PET-OMat-S (machine-learned potential) run on AsBeLi (P4/nmm, No. 129), (100)-plane biaxial strain: +3%, cell clamped out of plane finished: strain energy per atom = 11.16 meV/atom, mean in-plane stress (negative in compression) = 3.663 GPa